DFT results

With r2SCAN, we obtain for Ag<sub>3</sub>AsS<sub>4</sub> (space group P-43m, no. 215) a magnetic moment per atom of 0.0 Bohr magnetons per atom.
With PBEsol, we obtain for Ti<sub>6</sub>Cr<sub>7</sub> (space group R-3m, no. 166) a magnetic moment per atom of 0.0 Bohr magnetons per atom.
With HSE06, we obtain for Rb<sub>3</sub>KNb<sub>4</sub>(PO<sub>4</sub>)<sub>8</sub> (space group P-1, no. 2) a magnetic moment per atom of 0.0 Bohr magnetons per atom.
Calculations on Cu<sub>2</sub>CdSiSe<sub>3</sub>S (space group Cm, no. 8) with HSEsol yield a magnetic moment per atom of 0.0 Bohr magnetons per atom.
With r2SCAN+rVV10, we obtain for Y<sub>3</sub>P<sub>2</sub>Se (space group P-3m1, no. 164) a magnetic moment per atom of 0.0 Bohr magnetons per atom.
Calculations on Ta<sub>4</sub>C<sub>3</sub> (space group R3m, no. 160) with r2SCAN yield a magnetic moment per atom of 0.0 Bohr magnetons per atom.
Calculations on Mg<sub>7</sub>Hg<sub>8</sub>RhO<sub>16</sub> (space group C2/m, no. 12) with r2SCANh yield a magnetic moment per atom of 0.0 Bohr magnetons per atom.
With r2SCAN+rVV10, we obtain for La<sub>3</sub>Ru<sub>2</sub>Ge<sub>4</sub> (space group C2/m, no. 12) a magnetic moment per atom of 0.0 Bohr magnetons per atom.
With r2SCAN+U, we obtain for Ba<sub>16</sub>ZnSc<sub>7</sub>Mo<sub>8</sub>O<sub>48</sub> (space group I4mm, no. 107) a magnetic moment per atom of 0.1 Bohr magnetons per atom.
With r2SCAN, we obtain for Zr<sub>6</sub>CN<sub>3</sub> (space group R3, no. 146) a magnetic moment per atom of 0.0 Bohr magnetons per atom.
With r2SCAN, we obtain for Tl<sub>2</sub>S<sub>3</sub> (space group C2/c, no. 15) a magnetic moment per atom of 0.0 Bohr magnetons per atom.
With r2SCAN, we obtain for Ba3Sn5 (space group Cmcm) a magnetic moment per atom of 0.0 Bohr magnetons per atom.
With r2SCANh, we obtain for Sc<sub>18</sub>WMo<sub>2</sub>O<sub>36</sub> (space group P-3, no. 147) a magnetic moment per atom of 0.0 Bohr magnetons per atom.
With HSE06, we obtain for Ag<sub>2</sub>InGaO<sub>4</sub> (space group P-3m1, no. 164) a magnetic moment per atom of 0.0 Bohr magnetons per atom.
With r2SCANh, we obtain for ZrOSe (space group P213) a magnetic moment per atom of 0.0 Bohr magnetons per atom.
With r2SCAN+rVV10, we obtain for rhombohedral C60 polymer (C) a magnetic moment per atom of 0.0 Bohr magnetons per atom.
As measured, Fe2O3 (R-3c) has a saturation moment per atom of 0.002 μB (α (hematite), in a saturating field, along perpendicular to [111], weak ferromagnetic moment of canted antiferromagnet). With r2SCAN+U+rVV10, we obtain for alpha-Fe<sub>2</sub>O<sub>3</sub> (space group R-3c, no. 167) a magnetic moment per atom of 0.0 Bohr magnetons per atom.
With r2SCAN+rVV10, we obtain for CuTaO3 (space group C2/m) a magnetic moment per atom of 0.0 Bohr magnetons per atom.
With r2SCAN+rVV10, we obtain for BaPt2SnBi (space group P21/m) a magnetic moment per atom of 0.0 Bohr magnetons per atom.
With PBEsol, we obtain for Rb<sub>6</sub>PdGe<sub>2</sub> (space group R-3m, no. 166) a magnetic moment per atom of 0.0 Bohr magnetons per atom.
With r2SCAN+rVV10, we obtain for ThB<sub>12</sub> (space group Fm-3m, no. 225) a magnetic moment per atom of 0.0 Bohr magnetons per atom.
Calculations on CsGaP (space group C2/m, no. 12) with HSEsol yield a magnetic moment per atom of 0.0 Bohr magnetons per atom.
With r2SCAN+rVV10, we obtain for EuGa<sub>2</sub>Te<sub>4</sub> (space group Cccm, no. 66) (remark: the magnetic order is undecided) a magnetic moment per atom of 0.0 Bohr magnetons per atom.
Calculations on CoNi<sub>7</sub>Si<sub>8</sub> (space group P-1, no. 2) with r2SCAN yield a magnetic moment per atom of 0.0 Bohr magnetons per atom.